HSE06 run on BaLaTi2O5 [P4/mmm] finished: DOS within ~0.2 eV of EF = 0.301 states/eV per atom
HISS+SOC run on Sr-Ag-In compound SrAg₄In [F-43m], same cell size and shape as SrPt₄In finished: DOS within ~0.2 eV of EF = 0.375 states/eV per atom
r2SCAN run on Pt-Mg-Ga compound Pt₂MgGa [P4/mmm], same cell size and shape as Pt₂AgGa finished: DOS within ~0.2 eV of EF = 0.232 states/eV per atom, mean Fermi speed = 9.278 10⁵ m/s, Drude ħω_p (rms average over x, y and z) = 6.515 eV, intraband plasma frequency ωp (E ∥ ab) = 6.249 eV, ħω_p,c = 7.017 eV, ρ0λ averaged over transport directions = 13.30 10⁻¹⁶ Ω m²
HSE06 run on yttrium lanthanum oxide (Y₂La₂O) [P4/mmm] finished: DOS within ~0.2 eV of EF = 1.030 states/eV per atom
rev-vdW-DF2 run on Li2PtSb [F-43m] finished: DOS within ~0.2 eV of EF = 0.320 states/eV per atom, mean Fermi speed = 7.923 10⁵ m/s
r2SCAN run on Mg-Y-Au compound MgYAu₂ [P6₃/mmc] finished: DOS within ~0.2 eV of EF = 0.615 states/eV per atom
LDA run on Rh-Pd compound RhPd [P-3m1] finished: DOS within ~0.2 eV of EF = 1.823 states/eV per atom, mean Fermi speed = 2.770 10⁵ m/s
PBEsol run on Ca2IrAgC [P4/mmm] finished: DOS within ~0.2 eV of EF = 0.364 states/eV per atom, G_VRH = 44.78 GPa, Young's modulus E in the Hill approximation = 113.9 GPa, C11 = 135.2 GPa, C12 = 15.88 GPa, C13 = 30.95 GPa
rev-vdW-DF2 run on Nb4W [I4/m] finished: DOS within ~0.2 eV of EF = 1.151 states/eV per atom
r2SCAN run on hafnium osmium phosphide (HfOsP) [P-62m] finished: DOS within ~0.2 eV of EF = 0.540 states/eV per atom
r²SCAN+rVV10 run on MgRu2Al3 [P4/mmm] finished: DOS within ~0.2 eV of EF = 0.212 states/eV per atom
LDA run on cobalt nitride (Co₂N) [Pnnm], +2.4% biaxial (001) strain at constant perpendicular cell length finished: DOS within ~0.2 eV of EF = 0.896 states/eV per atom, E_strain = 18.68 meV per atom, average in-plane normal stress (+ tensile, − compressive) = 14.16 GPa
TM run on lutetium tungsten oxide (LuWO₄) [Cmmm] finished: DOS within ~0.2 eV of EF = 0.446 states/eV per atom
PBEsol run on SrMgAg2In2 [P-3m1], +3% shear strain between [1-100] and [0001] finished: DOS within ~0.2 eV of EF = 0.428 states/eV per atom, E_strain = 1.150 meV per atom, τ_shear = 0.526 GPa
r2SCAN run on CrB-type NbB [Cmcm], +4.5% biaxial strain in the (010) plane finished: DOS within ~0.2 eV of EF = 0.225 states/eV per atom, mean Fermi speed = 5.376 10⁵ m/s, E_strain = 82.76 meV per atom, average in-plane normal stress (+ tensile, − compressive) = 23.89 GPa
HSE06 run on La₂SbO₂ [I4/mmm] finished: DOS within ~0.2 eV of EF = 0.141 states/eV per atom
HSE06 run on indium thallium sulfide (InTlS₂) [I4/mcm] finished: DOS within ~0.2 eV of EF = 0.120 states/eV per atom
r2SCAN run on palladium telluride (Pd₃Te₂) [R32] finished: DOS within ~0.2 eV of EF = 0.331 states/eV per atom, Drude ħω_p (rms average over x, y and z) = 3.742 eV, intraband plasma frequency ωp (E ∥ ab) = 3.691 eV, ħω_p,c = 3.842 eV, ρ0λ averaged over transport directions = 21.93 10⁻¹⁶ Ω m², basal-plane resistivity scaling figure of merit (ρ0λ) = 22.18 10⁻¹⁶ Ω m²
r2SCAN run on vanadium rhodium silicide (V₅RhSi₂) [P-4m2], same cell size and shape as V₅RhGa₂ finished: DOS within ~0.2 eV of EF = 0.701 states/eV per atom
r2SCAN run on niobium tungsten silicide (Nb₂WSi₆) [C222] finished: DOS within ~0.2 eV of EF = 0.278 states/eV per atom
PBEsol run on Mo-Mn-Al compound MoMn₂Al [Fm-3m], under biaxial strain of -4.5% in the (001) plane finished: DOS within ~0.2 eV of EF = 0.865 states/eV per atom, mean Fermi speed = 2.397 10⁵ m/s, degree of spin polarisation around EF = -48.25 %, maximum atom-resolved spin moment = 0.529 Bohr magnetons, E_strain = 63.41 meV per atom, average in-plane normal stress (+ tensile, − compressive) = -18.07 GPa
mBEEF run on PbSi₄C [Imm2], uniaxially strained by -3.6% along [010], zero transverse strain finished: DOS within ~0.2 eV of EF = 0.236 states/eV per atom, uniaxial tensile stress (negative in compression) = -7.108 GPa
r²SCAN+rVV10 run on Pd-Au-Zn compound PdAu₂Zn [P4mm] finished: DOS within ~0.2 eV of EF = 0.284 states/eV per atom, mean Fermi speed = 9.778 10⁵ m/s
LDA run on Ca-Pt-In compound Ca₂PtIn [P4/mmm] finished: DOS within ~0.2 eV of EF = 0.476 states/eV per atom